First-principles data

With r2SCAN meta-GGA, we obtain for a helium interstitial defect (He_i) in Ga9Cu2Ir4 (P31m) (remark: in a cell of 15 atoms) a binding energy of a single interstitial He atom of -1.04 eV and a relaxation volume Ω_rel of an interstitial helium atom of 3.4 Å3.
With r2SCAN meta-GGA, we obtain for interstitial He in Hf2Ta4Os2Rh5Sb5Te2 (C2) (remark: in a cell of 20 atoms) a binding energy of a single interstitial He atom of -0.56 eV and a relaxation volume Ω_rel of an interstitial helium atom of 2.4 Å3.
Calculations on a helium interstitial defect (He_i) in ZnRu2Sc3N (Fd-3m) with r2SCAN meta-GGA yield a binding energy of a single interstitial He atom of -1.38 eV, a relaxation volume Ω_rel of an interstitial helium atom of 2.7 Å3 and a difference in total cell magnetic moment (with minus without one interstitial He atom) of 1.03 Bohr magnetons.
Calculations on interstitial He in Y3Pa3Ge2Si9 (Pmm2) with r2SCAN meta-GGA yield a binding energy of a single interstitial He atom of -1.02 eV, a relaxation volume Ω_rel of an interstitial helium atom of 4.7 Å3 and a difference in total cell magnetic moment (with minus without one interstitial He atom) of 0.00 Bohr magnetons.
With r2SCAN meta-GGA, we obtain for interstitial He in NaSc3Ga4Hf2N10 (P3m1) a binding energy of a single interstitial He atom of -1.31 eV, a relaxation volume Ω_rel of an interstitial helium atom of 6.3 Å3 and a difference in total cell magnetic moment (with minus without one interstitial He atom) of 0.00 Bohr magnetons.
Calculations on interstitial He in Y3TaPd12 (P4/mmm) with r2SCAN meta-GGA (remark: in a cell of 32 atoms) yield a binding energy of a single interstitial He atom of -3.21 eV and a relaxation volume Ω_rel of an interstitial helium atom of 7.3 Å3.
With r2SCAN meta-GGA, we obtain for a helium interstitial defect (He_i) in Hf4Sc6C8Sb (P2/m) a binding energy of a single interstitial He atom of -0.35 eV, a relaxation volume Ω_rel of an interstitial helium atom of 3.0 Å3 and a difference in total cell magnetic moment (with minus without one interstitial He atom) of 0.00 Bohr magnetons.
With r2SCAN meta-GGA, we obtain for interstitial He in FePtP6 (P2/c) (remark: in a cell of 32 atoms) a binding energy of a single interstitial He atom of -1.37 eV and a relaxation volume Ω_rel of an interstitial helium atom of 4.3 Å3.
Calculations on a helium interstitial defect (He_i) in TaZr8NaC8Sb2 (P3m1) with r2SCAN meta-GGA yield a binding energy of a single interstitial He atom of -0.74 eV, a relaxation volume Ω_rel of an interstitial helium atom of 2.9 Å3 and a difference in total cell magnetic moment (with minus without one interstitial He atom) of 0.00 Bohr magnetons.
Calculations on a helium interstitial defect (He_i) in VAlO4 (P3121) with r2SCAN meta-GGA yield a binding energy of a single interstitial He atom of -0.25 eV, a relaxation volume Ω_rel of an interstitial helium atom of 19.8 Å3 and a difference in total cell magnetic moment (with minus without one interstitial He atom) of 0.00 Bohr magnetons.
With r2SCAN meta-GGA, we obtain for interstitial He in PaPt2In (P63/mmc) a binding energy of a single interstitial He atom of -1.49 eV, a relaxation volume Ω_rel of an interstitial helium atom of 2.9 Å3 and a difference in total cell magnetic moment (with minus without one interstitial He atom) of 0.00 Bohr magnetons.
With r2SCAN meta-GGA, we obtain for a helium interstitial defect (He_i) in Zr5Ca2N8 (C2/m) (remark: in a cell of 30 atoms) a binding energy of a single interstitial He atom of -0.40 eV and a relaxation volume Ω_rel of an interstitial helium atom of 1.3 Å3.
With r2SCAN meta-GGA, we obtain for a helium interstitial defect (He_i) in Nb2O5 (Pnma) a binding energy of a single interstitial He atom of -0.41 eV, a relaxation volume Ω_rel of an interstitial helium atom of 2.1 Å3 and a difference in total cell magnetic moment (with minus without one interstitial He atom) of 0.00 Bohr magnetons.